Calculated properties

Within Boltzmann equation in PET-OMat, on a structure that the potential relaxed and DFT didn't, orthorhombic ZrGd$_{2}$O$_{5}$ (Cmcm) (temperature: 300) is found to have a MLIP-predicted mean relative line width of the phonon modes at room temperature from the Peierls-Boltzmann equation of 2.34 %, a relative weight of the Wigner coherence term in κ$_{lat}$ at room temperature (BTE with an ML interatomic potential) of 4.65 %, a fraction of the scattering of heat-carrying phonons arising from four-phonon (4ph) processes at room temperature in a Boltzmann transport calculation with a machine learning interatomic potential (MLIP) of 4.9 % and a κ-weighted median phonon MFP (MLIP, BTE, 300 K) of 51.2 nm. Within Boltzmann equation in PET-OMat, on a structure that the potential relaxed and DFT didn't, BaMgCrF7 (P21/c) (temperature: 300) is found to have a MLIP-predicted mean relative line width of the phonon modes at room temperature from the Peierls-Boltzmann equation of 3.00 %, a relative weight of the Wigner coherence term in κ$_{lat}$ at room temperature (BTE with an ML interatomic potential) of 30.00 %, a fraction of the scattering of heat-carrying phonons arising from four-phonon (4ph) processes at room temperature in a Boltzmann transport calculation with a machine learning interatomic potential (MLIP) of 7.0 % and a κ-weighted median phonon MFP (MLIP, BTE, 300 K) of 12.9 nm. rhombohedral Y$_{4}$C$_{2}$F (R$\bar{3}$m) (temperature: 300) was studied in Boltzmann equation in PET-MAD, on a structure that the potential relaxed and DFT didn't, where its MLIP-predicted mean relative line width of the phonon modes at room temperature from the Peierls-Boltzmann equation equals 4.00 %, its relative weight of the Wigner coherence term in κ$_{lat}$ at room temperature (BTE with an ML interatomic potential) equals 4.15 %, its fraction of the scattering of heat-carrying phonons arising from four-phonon (4ph) processes at room temperature in a Boltzmann transport calculation with a machine learning interatomic potential (MLIP) equals 18.5 % and its κ-weighted median phonon MFP (MLIP, BTE, 300 K) equals 14.6 nm. hexagonal NiGd$_{6}$Te$_{2}$ (P$\bar{6}$2m) (temperature: 300) was studied in Boltzmann equation in PET-OMat, on a structure that the potential relaxed and DFT didn't, where its MLIP-predicted mean relative line width of the phonon modes at room temperature from the Peierls-Boltzmann equation equals 1.64 %, its relative weight of the Wigner coherence term in κ$_{lat}$ at room temperature (BTE with an ML interatomic potential) equals 6.75 %, its fraction of the scattering of heat-carrying phonons arising from four-phonon (4ph) processes at room temperature in a Boltzmann transport calculation with a machine learning interatomic potential (MLIP) equals 6.9 % and its κ-weighted median phonon MFP (MLIP, BTE, 300 K) equals 13.8 nm. Within Boltzmann equation in PET-MAD, on a structure that the potential relaxed and DFT didn't, rhombohedral As$_{2}$Te$_{3}$ (temperature: 300) is found to have a MLIP-predicted mean relative line width of the phonon modes at room temperature from the Peierls-Boltzmann equation of 14.29 %. monoclinic InCdAgPo$_{3}$ (Cm) (temperature: 300) was studied in Boltzmann equation in PET-MAD, on a structure that the potential relaxed and DFT didn't, where its MLIP-predicted mean relative line width of the phonon modes at room temperature from the Peierls-Boltzmann equation equals 3.01 %, its relative weight of the Wigner coherence term in κ$_{lat}$ at room temperature (BTE with an ML interatomic potential) equals 2.67 %, its fraction of the scattering of heat-carrying phonons arising from four-phonon (4ph) processes at room temperature in a Boltzmann transport calculation with a machine learning interatomic potential (MLIP) equals 33.5 % and its κ-weighted median phonon MFP (MLIP, BTE, 300 K) equals 52.4 nm. tetragonal VSnO$_{4}$ (I4$_{1}$md) (temperature: 300) was studied in Boltzmann equation in PET-OMat, on a structure that the potential relaxed and DFT didn't, where its MLIP-predicted mean relative line width of the phonon modes at room temperature from the Peierls-Boltzmann equation equals 2.41 %, its relative weight of the Wigner coherence term in κ$_{lat}$ at room temperature (BTE with an ML interatomic potential) equals 6.60 %, its fraction of the scattering of heat-carrying phonons arising from four-phonon (4ph) processes at room temperature in a Boltzmann transport calculation with a machine learning interatomic potential (MLIP) equals 8.0 % and its κ-weighted median phonon MFP (MLIP, BTE, 300 K) equals 27.6 nm. monoclinic Mn$_{3}$Ni$_{2}$O$_{8}$ (C2/m) (temperature: 300) was studied in Boltzmann equation in PET-OMat, on a structure that the potential relaxed and DFT didn't, where its MLIP-predicted mean relative line width of the phonon modes at room temperature from the Peierls-Boltzmann equation equals 0.92 %, its relative weight of the Wigner coherence term in κ$_{lat}$ at room temperature (BTE with an ML interatomic potential) equals 1.31 %, its fraction of the scattering of heat-carrying phonons arising from four-phonon (4ph) processes at room temperature in a Boltzmann transport calculation with a machine learning interatomic potential (MLIP) equals 3.1 % and its κ-weighted median phonon MFP (MLIP, BTE, 300 K) equals 89.8 nm. Within Boltzmann equation in PET-OMat, on a structure that the potential relaxed and DFT didn't, trigonal MnAs$_{2}$O$_{6}$ (P$\bar{3}$1m) (temperature: 300) is found to have a MLIP-predicted mean relative line width of the phonon modes at room temperature from the Peierls-Boltzmann equation of 1.26 %, a relative weight of the Wigner coherence term in κ$_{lat}$ at room temperature (BTE with an ML interatomic potential) of 3.75 %, a fraction of the scattering of heat-carrying phonons arising from four-phonon (4ph) processes at room temperature in a Boltzmann transport calculation with a machine learning interatomic potential (MLIP) of 6.5 % and a κ-weighted median phonon MFP (MLIP, BTE, 300 K) of 25.3 nm. rhombohedral Y$_{2}$NS (R$\bar{3}$m) (temperature: 300) was studied in Boltzmann equation in PET-MAD, on a structure that the potential relaxed and DFT didn't, where its MLIP-predicted mean relative line width of the phonon modes at room temperature from the Peierls-Boltzmann equation equals 0.95 %, its relative weight of the Wigner coherence term in κ$_{lat}$ at room temperature (BTE with an ML interatomic potential) equals 0.65 %, its fraction of the scattering of heat-carrying phonons arising from four-phonon (4ph) processes at room temperature in a Boltzmann transport calculation with a machine learning interatomic potential (MLIP) equals 7.9 % and its κ-weighted median phonon MFP (MLIP, BTE, 300 K) equals 41.5 nm.